rev-vdW-DF2 gives solid Pt(C8H5F3NO)2 (C8H5F3NO has SMILES [O-]C(=Cc1ccccn1)C(F)(F)F) (molecular crystal, space group P-1, 2 formula units per primitive cell) (remark: this method missed its lab check on differences between like compounds; probably too high, as the crystal has no thermal expansion or disorder) a sublimation entropy at 298 K and 1 bar of 246 J/(mol K).
rev-vdW-DF2 predicts that the reaction Al(C2H5)2(dmap)* → Al(C2H5)(dmap)* + C2H5* on Al/Cu-terminated θ-CuAl2(101) (dmap: 1-dimethylamino-2-propoxide) (remark: this method puts whole depositions too far uphill) has a reaction energy (each species adsorbed separately) of -0.41 eV.
DD-PBE0 on HSE06 geometries gives Sc replacing Si in sinoite (Si2N2O) (charge 0, spin 1/2, about C1 symmetry, nucleus: N with 3 Si at 1.72 to 1.73 Å, 2.76 Å from the atom with the most spin) an isotropic ¹⁴N hyperfine coupling a of 1.40 MHz, an axial ¹⁴N hyperfine coupling b (A∥ = a + 2b) of 1.97 MHz, a quadrupole coupling eQVzz/h of ¹⁴N of -1.97 MHz and a net spin on the atom (in its Voronoi cell) of 0.032 electrons.
r2SCAN meta-GGA gives a regular O atom near the interface of SiO2 on 4H-SiC(1-100) (2.0 Å into the amorphous SiO2 from interface 1, total charge +1, reaction: among the atoms of H in a bond of the channel, a step that breaks C-H and forms O-H) (remark: one path at one site in one model; a more direct path may be much lower; the products have a lower arrangement; only H's modes are counted; not checked against measurements) a zero-point correction to the forward barrier (with hydrogen) of -0.125 eV, a zero-point correction to the forward barrier (with deuterium) of -0.089 eV, a zero-point correction to the reverse barrier (with hydrogen) of -0.120 eV, a zero-point correction to the reverse barrier (with deuterium) of -0.085 eV, a zero-point correction to the reaction energy (with hydrogen) of -0.005 eV and a zero-point correction to the reaction energy (with deuterium) of -0.004 eV.
r²SCAN-D4//rev-vdW-DF2 predicts that solid Er(C5H4SiMe3)3 (C5H4SiMe3 has SMILES C[Si](C)(C)c1cc[cH-]c1) (molecular crystal, space group Pbca, 8 formula units per primitive cell, an ordered model of a disordered crystal) (remark: the same calculation in rev-vdW-DF2 missed its lab check on differences between like compounds) has a static sublimation energy (no vibrations) of 132.3 kJ/mol, a sublimation enthalpy at 298 K (estimated as the static energy minus 2RT) of 127.3 kJ/mol and a D4 dispersion part of the static sublimation energy of 96.5 kJ/mol.
LC-ωPBE-D3(BJ)/SMD//B3LYP-D4 gives aqueous H2O2 with F⁻ oxidizing the Ge-Ge bond of the germanium model cluster Ge(GeH3)2(OH)-GeH3 (3 further explicit waters, etchant at 1 mol/L, its parts already together, multistep oxidation) (remark: this method missed its lab check; ωB97M-V's barriers for Ge and SiGe are far above those from measured etch rates) a Gibbs energy barrier at 25 °C (largest rise from the reactants or any minimum reached first) of 151.6 kJ/mol and a log10 of the Eyring rate per bond in s⁻¹ (25 °C, 1 mol/L of preassociated etchant) of -13.8.
r²SCAN+rVV10 predicts that OH adsorbed on bare tetragonal SrTiO3(001) with TiO2 termination (coverage 0.83 per nm², intact) (remark: a self-trapped state could be lower; the gap nearly closes, so it's sensitive to the cell and method; the real surface's reconstruction is left out) has a net Bader charge on the adsorbate of -0.54 e, a vacuum level shift on adsorption of 0.22 eV and a magnitude of the adsorbate's Hirshfeld spin moment of 0.00 μB.
r2SCAN meta-GGA predicts that an O atom (of a hydroxyl; neighbours Ga at 1.92 Å (which has 5 O), In at 2.10 Å (5 O); H at 0.971 Å; 0.97 Å from the defect) at interstitial H (charge +1; as a hydroxyl; nearest metals Ga at 2.4 Å, In at 2.6 Å, Ga at 3.1 Å, Ga at 3.2 Å and In at 3.2 Å) in amorphous In-Ga oxide (In:Ga = 1:2) (remark: not checked against measurements; a learned potential made the glass; includes a lasting rearrangement of the glass; without the cell's charged background, about 0.2 eV higher per unit of positive charge; with the core hole its sign may differ) has an initial-state O 1s binding-energy shift (relative to its element's mean in the defect-free film) of 0.76 eV and an initial-state O 1s binding-energy shift (relative to the same atom without the defect) of 1.72 eV.
r2SCAN meta-GGA gives Ta-doped InGaZnO4 (R3m, 6.25% of Zn sites, 7.7×10²⁰ cm⁻³) (crystal with Ga and Zn in separate layers, periodic array of neutral dopants, at the undoped r2SCAN lattice, site symmetry m, no spin-orbit coupling) (remark: not checked against measurements) a Fermi level above the conduction band edge (undoped host with as many electrons in rigid bands) of 1.729 eV and a density of states at the Fermi level (undoped host with as many electrons in rigid bands) of 2.7e+21 per eV per cm³.
HSE06 hybrid DFT gives Mg replacing Si next to B replacing Si in 4H-SiC (4H polytype, charge -1, spin 1, on the quasi-cubic site of Si and the quasi-cubic site of Si, about C1 symmetry) (remark: such values missed their lab check; the ground state is unsure; not corrected for spin contamination) a zero-field splitting D (spin-spin part only) of -2167 MHz and a size of the zero-field splitting E (spin-spin part only) of 593 MHz.
r²SCAN on r²SCAN+rVV10 geometries gives a C atom (in C13H17HfO; bonded to 3 H and C; 4.8 Å above the adsorbate-free surface's top heavy atom) of reacted Hf(MeCp)2Me(OMe) (split into C13H17HfO (on Mo and O) and CH3 (on Mo)) on Mo(110) with one threefold-site O atom per two top-layer Mo atoms (2×1 periodicity) (coverage 0.55 per nm²) (remark: other products may be lower; the hole is probably overscreened in this small cell; a charge-transfer final state, so the main line may lie higher) a Bader charge of C (with the core hole, counting its charge) of -1.10 e and an adsorbate's gain of Bader electrons with the core hole (which overstates the charge transfer) of 0.50.
HISS + transition-state theory with r²SCAN prefactors predicts that interstitial hydrogen in amorphous In2O3 (mean over sites) (remark: a learned potential made the glass; not checked against measurements; in r2SCAN it would probably ionise first at some sites; a larger cell would probably lower r2SCAN's barrier at some sites) has a log10 of the lowest-barrier hop's rate per second (charge -1, H moves among the metals, at 100 °C) of 2.8, a log10 of the lowest-barrier hop's rate per second (charge -1, H moves among the metals, at 250 °C) of 5.7 and a log10 of the lowest-barrier hop's rate per second (charge -1, H moves among the metals, at 400 °C) of 7.4.